Computed values

Formula	System	Theory	Remark	Ideal coercive field from the steepest point of the switching energy profile, forward [MV/cm]	Backward intrinsic coercive field (maximum-slope estimate from the switching path) [MV/cm]
wurtzite-structure Al<sub>0.75</sub>Sc<sub>0.25</sub>N with 2.08% of its cation sites occupied by B	zero pressure, single Al<sub>35</sub>Sc<sub>12</sub>BN<sub>48</sub> SQS realization, uniform (no nucleation or domain walls) switching through the layered hexagonal structure	DFT (r2SCAN)	the same calculation in r2SCAN+rVV10 missed its lab check; real films switch at far lower fields	18.6	18.2
polar o-HfO<sub>2</sub> with 6.25% of the cations replaced by Bi and 1.56% of the O sites left vacant as compensation	stress-free, one SQS (Hf<sub>30</sub>Bi<sub>2</sub>O<sub>63</sub>), homogeneous switching, polar layers become spacers and spacers become polar	DFT-PBEsol	the same calculation in r2SCAN+rVV10 missed its lab check; real films switch at far lower fields	14.2	10.8
orthorhombic Pca2_1 Hf<sub>0.5</sub>Zr<sub>0.5</sub>O<sub>2</sub> with Al and Ce on 12.5% and 6.25% of the cation sites and compensating V_O on 3.12% of the O sites	zero stress, single Hf<sub>13</sub>Zr<sub>13</sub>Al<sub>4</sub>Ce<sub>2</sub>O<sub>62</sub> SQS, homogeneous polarization switching via Pbcm, O ions crossing the cation planes	DFT-PBEsol	the same calculation in r2SCAN+rVV10 missed its lab check; real films switch at far lower fields	17.2	17.2
orthorhombic Pca2_1 HfO<sub>2</sub> with La and Ce on 6.25% and 3.12% of the cation sites and compensating V_O on 1.56% of the O sites	zero stress, single Hf<sub>29</sub>La<sub>2</sub>CeO<sub>63</sub> SQS, homogeneous polarization switching via Pbcm, O ions crossing the cation planes	DFT (r2SCAN)	the same calculation in r2SCAN+rVV10 missed its lab check; real films switch at far lower fields	17.6	17.6
Ta,N-codoped polar orthorhombic ZrO<sub>2</sub> (Pca2₁) with Ta on 3.12% of cation sites and N on 1.56% of anion sites	zero pressure, single Zr<sub>31</sub>TaO<sub>63</sub>N SQS realization, uniform (no nucleation or domain walls) switching through the tetragonal phase	r²SCAN+rVV10	this method missed its lab check; real films switch at far lower fields	10.4	11.1
orthorhombic Pca2_1 Hf<sub>0.5</sub>Zr<sub>0.5</sub>O<sub>2</sub> with Gd and Sc on 3.12% and 3.12% of the cation sites and compensating V_O on 1.56% of the O sites	zero stress, single Hf<sub>15</sub>Zr<sub>15</sub>GdScO<sub>63</sub> SQS, homogeneous polarization switching via Pbcm, O ions crossing the cation planes	DFT (LDA)	the same calculation in r2SCAN+rVV10 missed its lab check; real films switch at far lower fields	16.5	17.7
polar o-Hf<sub>0.5</sub>Zr<sub>0.5</sub>O<sub>2</sub> with 6.25% of the cations replaced by Fe and 1.56% of the O sites left vacant as compensation	zero stress, single Hf<sub>15</sub>Zr<sub>15</sub>Fe<sub>2</sub>O<sub>63</sub> SQS, homogeneous polarization switching via Pbcm, O ions crossing the cation planes	DFT-PBEsol	the same calculation in r2SCAN+rVV10 missed its lab check; real films switch at far lower fields	14.5	14.5
polar o-Hf<sub>0.5</sub>Zr<sub>0.5</sub>O<sub>2</sub> with 6.25% of the cations replaced by Gd and 1.56% of the O sites left vacant as compensation	(001) epitaxial film, biaxial strain of +3%, alloy modelled by one Hf<sub>15</sub>Zr<sub>15</sub>Gd<sub>2</sub>O<sub>63</sub> SQS, spatially uniform switching by oxygen transit through the metal planes, via Pbcm	DFT-PBEsol	the same calculation in r2SCAN+rVV10 missed its lab check; real films switch at far lower fields	15.8	15.3
polar o-ZrO<sub>2</sub> with 3.12% of the cations replaced by Ca and 1.56% of the O sites left vacant as compensation	(111) epitaxial film, biaxial strain of -2%, alloy modelled by one Zr<sub>31</sub>CaO<sub>63</sub> SQS, spatially uniform switching by oxygen transit through the metal planes, via Pbcm	DFT (r2SCAN)	the same calculation in r2SCAN+rVV10 missed its lab check; real films switch at far lower fields	14.3	15.6
wurtzite-structure Al<sub>0.75</sub>Sc<sub>0.25</sub>N with 8.33% of its cation sites occupied by Y	(0001) film, +1% biaxial strain, Al<sub>32</sub>Sc<sub>12</sub>Y<sub>4</sub>N<sub>48</sub> SQS cell, homogeneous polarization switching via the h-BN-like structure	DFT (r2SCAN)	the same calculation in r2SCAN+rVV10 missed its lab check; real films switch at far lower fields	22.4	20.7
polar orthorhombic (Pca21) ZrO2 with Y on 6.25% of the cation sites and compensating vacancies on 1.56% of the O sites	(001) film at +2% biaxial strain, one quasi-random Zr30Y2O63 cell, uniform polarization reversal with oxygen crossing the cation planes, through Pbcm	DFT-PBEsol	the same calculation in r2SCAN+rVV10 missed its lab check; real films switch at far lower fields	14.9	14.4
polar o-HfO<sub>2</sub> with 6.25% of the cations replaced by Gd and 1.56% of the O sites left vacant as compensation	zero stress, single Hf<sub>30</sub>Gd<sub>2</sub>O<sub>63</sub> SQS, homogeneous polarization switching via Pbcm, O ions crossing the cation planes	DFT (LDA)	the same calculation in r2SCAN+rVV10 missed its lab check; real films switch at far lower fields	18.9	18.7
polar o-Hf<sub>0.5</sub>Zr<sub>0.5</sub>O<sub>2</sub> with 6.25% of the cations replaced by Ga and 1.56% of the O sites left vacant as compensation	(001)-oriented film at -3% epitaxial strain, biaxial, one Hf<sub>15</sub>Zr<sub>15</sub>Ga<sub>2</sub>O<sub>63</sub> special quasirandom structure, uniform switching through the t-phase	r²SCAN+rVV10	this method missed its lab check; real films switch at far lower fields	11.0	10.0
polar o-HfO<sub>2</sub> with 6.25% of the cations replaced by Cd and 3.12% of the O sites left vacant as compensation	stress-free, one SQS (Hf<sub>30</sub>Cd<sub>2</sub>O<sub>62</sub>), homogeneous switching, polar layers become spacers and spacers become polar	DFT (r2SCAN)	the same calculation in r2SCAN+rVV10 missed its lab check; real films switch at far lower fields	14.1	8.4
Ca,Mo-codoped polar orthorhombic ZrO<sub>2</sub> (Pca2₁) with 3.12% Ca and 3.12% Mo on the cation sites	zero stress, single Zr<sub>30</sub>CaMoO<sub>64</sub> SQS, homogeneous polarization switching via Pbcm, O ions crossing the cation planes	r²SCAN+rVV10	this method missed its lab check; real films switch at far lower fields	14.0	14.4
polar o-Hf<sub>0.5</sub>Zr<sub>0.5</sub>O<sub>2</sub> with 3.12% of the cations replaced by Ca and 1.56% of the O sites left vacant as compensation	(001) epitaxial film, biaxial strain of -1%, alloy modelled by one Zr<sub>16</sub>Hf<sub>15</sub>CaO<sub>63</sub> SQS, spatially uniform switching by oxygen transit through the metal planes, via Pbcm	DFT (LDA)	the same calculation in r2SCAN+rVV10 missed its lab check; real films switch at far lower fields	19.5	20.7
Gd,Nb-codoped polar orthorhombic Hf<sub>0.5</sub>Zr<sub>0.5</sub>O<sub>2</sub> (Pca2₁) with 12.5% Gd and 12.5% Nb on the cation sites	zero stress, single Hf<sub>12</sub>Zr<sub>12</sub>Gd<sub>4</sub>Nb<sub>4</sub>O<sub>64</sub> SQS, homogeneous polarization switching via Pbcm, O ions crossing the cation planes	r²SCAN+rVV10	this method missed its lab check; real films switch at far lower fields	13.8	14.2
polar orthorhombic (Pca21) ZrO2 with Al on 3.12% of the cation sites, Y on 3.12% of the cation sites and compensating vacancies on 1.56% of the O sites	stress-free, one quasi-random Zr30AlYO63 cell, uniform polarization reversal through the tetragonal structure	DFT-PBEsol	the same calculation in r2SCAN+rVV10 missed its lab check; real films switch at far lower fields	7.7	6.5
polar orthorhombic (Pca21) Hf0.5Zr0.5O2 with Zn on 6.25% of the cation sites and compensating vacancies on 3.12% of the O sites	stress-free, one quasi-random Hf15Zr15Zn2O62 cell, uniform polarization reversal with the polar and spacer layers swapping roles	DFT (r2SCAN)	the same calculation in r2SCAN+rVV10 missed its lab check; real films switch at far lower fields	9.8	4.7
polar o-phase HfO<sub>2</sub> (Pca2_1) doped with Ca on 3.12% of cation sites, with 1.56% of the O sites vacant for charge compensation and a further 1.56% vacant uncompensated	stress-free, one SQS (Hf<sub>31</sub>CaO<sub>62</sub>), homogeneous switching, polar layers become spacers and spacers become polar	DFT-PBEsol	the same calculation in r2SCAN+rVV10 missed its lab check; real films switch at far lower fields	14.7	10.5
wurtzite-structure Al<sub>0.75</sub>Sc<sub>0.25</sub>N with 12.5% of its cation sites occupied by In	zero pressure, single Al<sub>30</sub>Sc<sub>12</sub>In<sub>6</sub>N<sub>48</sub> SQS realization, uniform (no nucleation or domain walls) switching through the layered hexagonal structure	r²SCAN+rVV10	this method missed its lab check; real films switch at far lower fields	19.3	19.0
polar o-HfO<sub>2</sub> with 6.25% of the cations replaced by La and 1.56% of the O sites left vacant as compensation	zero stress, single Hf<sub>30</sub>La<sub>2</sub>O<sub>63</sub> SQS, homogeneous polarization switching via Pbcm, O ions crossing the cation planes	r²SCAN+rVV10	this method missed its lab check; real films switch at far lower fields	18.0	17.4
polar orthorhombic (Pca21) HfO2 with Sc on 6.25% of the cation sites and F on 3.12% of the anion sites	stress-free, one quasi-random Hf30Sc2O62F2 cell, uniform polarization reversal with oxygen crossing the cation planes, through Pbcm	DFT (r2SCAN)	the same calculation in r2SCAN+rVV10 missed its lab check; real films switch at far lower fields	17.8	17.7
polar orthorhombic (Pca21) ZrO2 with Nb on 12.5% of the cation sites and N on 6.25% of the anion sites	stress-free, one quasi-random Zr28Nb4O60N4 cell, uniform polarization reversal through the tetragonal structure	DFT (LDA)	the same calculation in r2SCAN+rVV10 missed its lab check; the tetragonal structure is distorted; real films switch at far lower fields	10.6	11.5